Task: estimate the GGA-PBEsol result for an SnS-type monolayer of GeSe (at +4% biaxial strain, in a form with no polar shift, on the polar form's lattice) (remark: not checked against measurements).
Answer: energy relative to the polar form 105.12 meV per 4-atom cell